crystal & space group & functional & result \\
\hline
LiAu2PS4 & I222, no. 23 & r2SCAN+D4 & mass per unit volume 4.88 g cm⁻³; signed distance to the hull of all other phases (positive above) 104 meV atom⁻¹ \\
CsSbO2 & C2/c, no. 15 & r2SCAN & maximum phonon frequency ω_max at the Gamma point (no NAC) 626 cm-1; wavenumber of the most intense Raman band in the 120–400 cm⁻¹ region 223 cm-1; Raman scattering efficiency of the strongest peak in the 120–400 cm⁻¹ range 82.7 10⁻⁹ per cm and steradian; total Raman scattering efficiency in the 120–400 cm⁻¹ range (excluding LO modes) 155.9 10⁻⁹ per cm and steradian; area of the most intense Raman band in the 120–400 cm⁻¹ range as a percentage of the full-spectrum area 22 % \\
RbTaMoO6 & P1, no. 1 & r2SCAN & V/N 15.6 Å³ per atom \\
K2MgMo2O8·2H2O & P-1, no. 2 & r2SCAN+rVV10 & E_form -2.01 eV per atom \\
KNbOCl4 & C2, no. 5 & r2SCAN+rVV10 & magnetic moment 0.00 Bohr magnetons per atom \\
BaSiH6 & R-3m, no. 166 & LDA & attenuation length at a wavelength of 30.4 nm from time-dependent DFT 93.4 nm; attenuation length at a wavelength of 58.4 nm from time-dependent DFT 11.0 nm; reflectivity at 30.4 nm (TDDFT) 0.42 %; reflectivity at 58.4 nm (TDDFT) 9.0 %; 1/e absorption depth at 30.4 nm normalised to that at 58.4 nm 8.5 \\
CaPdSi3 & Cmm2, no. 35 & r2SCAN & E_form -0.51 eV per atom \\
Li2BePCl & P4/nmm & HSE06 & computed band gap E_g 2.13 eV \\